{"formula": "Na5Li3S4", "sg": "Pm", "xc": "PBEsol+D3(BJ)", "remark": "doubtful: it includes the strain energy of another functional's geometry", "ΔE_mix vs. Pnma Li2S and Pnma Na2S [meV/atom]": 13.11}